Computed values

We ran r2SCAN+rVV10 on KNa$_{2}$GaI$_{4}$ (potassium sodium gallium iodide) (space group No. 10) and found that its energy of formation is -1.2 eV per atom.